DFT results

Q: What does HSE06 on r2SCAN+rVV10 geometries give for antipolar orthorhombic (Pbca) HfO2 with Al on 6.25% of the cation sites and compensating vacancies on 1.56% of the O sites (clamped to the polar phase's (111) plane at +3% biaxial strain, in its own lowest orientation, one quasi-random Hf30Al2O63 cell) (remark: not checked against measurements)?
A: The energy difference ΔE w.r.t. the monoclinic (m) film is 49.4 meV per formula unit.

Q: What does r2SCAN+SOC give for Sn2AgLi2 (I41/amd) (r2SCAN lattice parameters and atomic positions)?
A: The ballistic conductance per unit area across the (001) plane is 0.252 ×10¹⁵ S/m², the ballistic conductance per unit area across the (100) plane is 0.353 ×10¹⁵ S/m², the ballistic conductance per unit area across the (110) plane is 0.339 ×10¹⁵ S/m², the ballistic conductance per unit area across the (101) plane is 0.353 ×10¹⁵ S/m² and the ballistic conductance per unit area across the (111) plane is 0.339 ×10¹⁵ S/m².

Task: estimate the transition-state theory on r2SCAN+rVV10 result for the reaction C4H12NOSi* + H2O → C4H13NOSi + OH* at a full inhibitor layer of bis(dimethylamino)dimethylsilane (bound by SiMe2(NMe2)2 + H* → SiC4H12N* + C2H7N; 3.1 per nm²) on a-Ta2O5 (4.7 OH/nm²) (1.27 nm² supercell, gas pressure 10 Pa) (remark: this method missed its lab check on layers' densities and losses; a lower path may exist; one patch of a glass that a learned potential made; the loss may only thin the layer; the products lie above the transition state; the slab has a lower form).
Answer: log10 of the net turnover frequency in s⁻¹ at 150 °C, neglecting competing reactions -5.6, log10 of the net turnover frequency in s⁻¹ at 250 °C, neglecting competing reactions -3.1, log10 of the net turnover frequency in s⁻¹ at 350 °C, neglecting competing reactions -1.6 and log10 of the net turnover frequency in s⁻¹ at 450 °C, neglecting competing reactions -0.7

Q: What does r2SCAN-D4/SMD//B3LYP-D4 with no outer waters give for the solution-phase equilibrium C2H7NO + [Mn(H2O)6]²⁺ ⇌ [Mn(C2H7NO)(H2O)4]²⁺ + 2 H2O (solvent: water) (ligand, in any protonation state: ethanolamine) (remark: the same calculation in ωB97M-V/SMD missed its lab check; the method's mean absolute error on like measurements is 8.8 log units)?
A: The log₁₀ K_bind (25 °C) is 4.3.

Task: estimate the ωB97M-V without VV10//ωB97X-D3(BJ) result for gaseous HfEtCl2 (name: dichloro(ethyl)hafnium) (remark: not checked against measurements).
Answer: mean static electronic polarisability 14.8 Å^3

Task: estimate the rev-vdW-DF2 result for SiH3OC(CH3)(CHC(CH3)(O))/Pt(111) (remark: this method missed its lab check on binding energies; a lower, chelated state may have been missed).
Answer: ΔG_ads (harmonic approximation, 200 °C, 10 Pa) 0.13 eV, ΔG_ads (harmonic approximation, 300 °C, 10 Pa) 0.41 eV and ΔG_ads (harmonic approximation, 400 °C, 10 Pa) 0.69 eV

Q: What does r2SCAN+rVV10 on rescaled rev-vdW-DF2 geometries give for Si in place of one Ti atom 3.8 Å below the Si/Ti-terminated Ti5Si3(0001) surface (remark: the same calculation in rev-vdW-DF2 missed its lab check on pure metals; the slab may have a lower magnetic state)?
A: The substitution energy E_sub (Si on the Ti site, elemental solid reference states) is 1.83 eV.

Q: What does transition-state theory on r2SCAN+rVV10 give for hexafluoroacetylacetone (enol) adsorbed on methylated a-SiO2 representing SiOCH, with surface densities of 2.8 nm⁻² for Si-CH3 and 1.4 nm⁻² for OH (1.45 nm² supercell) (remark: not checked against measurements; one patch of a glass that a learned potential made; the slab may have a lower form)?
A: The Arrhenius E_des for intact molecular desorption at 250 °C is 0.74 eV, the log10 of the prefactor of molecular desorption in s⁻¹ at 250 °C is 18.2, the log10(k_des/s⁻¹) for molecular desorption at 150 °C is 9.3, the log10(k_des/s⁻¹) for molecular desorption at 250 °C is 11.0, the log10(k_des/s⁻¹) for molecular desorption at 350 °C is 12.2 and the log10(k_des/s⁻¹) for molecular desorption at 450 °C is 13.0.

Task: estimate the RPBE//r2SCAN+rVV10 result for the reaction OH(surface) + HCl(g) → Cl(surface) + H2O(g) on hydroxylated bixbyite In2O3 (111) slab, 3.4 bridging OH per nm², 1.1 OH per nm² replaced by Cl (1.78 nm² surface cell) (remark: not checked against measurements).
Answer: mean reaction energy between zero coverage and this coverage -0.86 eV and mean reaction energy between 0.6 nm⁻² and this coverage -0.85 eV

Task: estimate the r²SCAN result for a Zn atom (neighbours O at 1.96, 2.01 and 2.04 Å; H at 1.69 Å; nearest metal In at 3.10 Å; 1.69 Å from the defect) at an O vacancy holding two H (charge 0; as two H on metals; the missing O was bonded to 2 In and 2 Zn; nearest metals Zn at 1.9 Å, In at 2.2 Å, Zn at 2.5 Å, In at 2.5 Å and Zn at 3.0 Å) in non-crystalline In–Ga–Zn oxide with [In]:[Ga]:[Zn] = 3:1:1 (remark: not checked against measurements; a learned potential made the glass; with the core hole its sign may differ).
Answer: Zn 1s binding energy shift in the initial-state approximation, relative to the Zn mean in the pristine film 0.31 eV and ΔE_B(Zn 1s, initial state) with respect to the same site in the defect-free cell 0.46 eV

Task: estimate the LDA result for tetragonal (P42/nmc) ZrO2 with Ge on 6.25% of the cation sites (clamped to the polar phase's (001) plane at +1% biaxial strain, in its own lowest orientation, one quasi-random Zr30Ge2O64 cell) (remark: not checked against measurements; the tetragonal cell is distorted, and is tetragonal only on average).
Answer: minimum pseudocubic lattice parameter 4.999 angstrom, intermediate edge length of the pseudocubic cell 5.048 angstrom and pseudocubic long-axis length 5.280 angstrom

Task: estimate the rev-vdW-DF2 result for an antiparallel bilayer of MoSi2N4 midway between AbBcBbA BaAcAaB and AbBcBbA CbBaBbC stacking (sites labeled bottom to top, uppercase for anions and lowercase for cations) (remark: not checked against measurements; sensitive to the choice of valence shells).
Answer: energy relative to AbBcBbA BaAcAaB stacking 31.33 meV per unit cell and spacing of the atomic planes bounding the van der Waals gap 3.086 angstrom

Task: estimate the PBEsol on r2SCAN+rVV10 geometries result for the 180° domain wall on (11-20) in wurtzite Al0.750Ga0.250N (the armchair inversion boundary, one random arrangement of 240 sites) (remark: not checked against measurements).
Answer: domain wall formation energy per unit area 316 mJ/m² and average barrier to domain-wall displacement by one step with the wall constrained to stay planar 284 mJ/m²

Task: estimate the ωB97M-V/SMD//B3LYP-D4 result for the aqueous Si(NH2)3-CH2SiH3 + HF reaction (Si–C cleavage, SiCN cluster model) (extra explicit waters: 3, etchant: 1 M, mechanism: associative) (remark: this method missed its lab check).
Answer: G_rel of the reactant complex (RC) at 25 °C, with the infinitely separated reactants set to zero -3.5 kJ/mol, ΔG of TS1 for Si-F bond formation at 25 °C with respect to the separate reactants 8.7 kJ/mol, ΔG of the first intermediate (adduct) vs. separated reactants at 25 °C -42.9 kJ/mol, ΔG(TS2, Si–O formation + H transfer) vs. separated reactants at 25 °C 38.9 kJ/mol, relative Gibbs energy of the adduct INT2 (25 °C, separated reactants as zero) -42.5 kJ/mol and Gibbs energy of the third transition state relative to the separated reactants (Si-C breaks and H transfer, 25 °C) 71.7 kJ/mol

Task: estimate the LC-ωPBE-D3(BJ)/SMD//B3LYP-D4 result for the aqueous cleavage of the Si-Si bond of Si(OH)3-SiH3 (a cluster model of silicon) by HF2⁻ (no further explicit waters, etchant at 1 mol/L, associative path) (remark: this method missed its lab check; with so few waters the separated reactants lie too high, so the etchant seems too reactive).
Answer: G_rel of the reactant complex (RC) at 25 °C, with the infinitely separated reactants set to zero -0.8 kJ/mol, ΔG of TS1 for Si-F bond formation at 25 °C with respect to the separate reactants 34.3 kJ/mol, Gibbs free energy of the intermediate (adduct) relative to the separated reactants at 25 °C 19.4 kJ/mol, TS2 free energy relative to the sum of the isolated reactants (Si-Si breaking, transfer of 2 H, T = 25 °C) 62.5 kJ/mol and Gibbs free energy change from the separated reactants to the product complex at 25 °C -88.6 kJ/mol

Task: estimate the transition-state theory on r2SCAN+rVV10 result for the reaction HfCp(NMe2)3 → C11H22HfN3* + H* (by C-H scission; HfCp(NMe2)3 = (cyclopentadienyl)tris(dimethylamido)hafnium) at a full inhibitor layer of bis(dimethylamino)dimethylsilane (bound by SiMe2(NMe2)2 → SiC6H17N2* + ½ H2; 1.9 per nm²) on bare (0001) face of ruthenium (1.57 nm² supercell, gas pressure 10 Pa) (remark: not checked against measurements; an unconfirmed saddle; assumes that the H is carried off; the inhibitors move aside, over an unknown barrier; with estimated vibrations).
Answer: log10 of the net turnover frequency in s⁻¹ at 150 °C, neglecting competing reactions -9.3, log10 of the net turnover frequency in s⁻¹ at 250 °C, neglecting competing reactions -8.8 and log10 of the net turnover frequency in s⁻¹ at 350 °C, neglecting competing reactions -8.5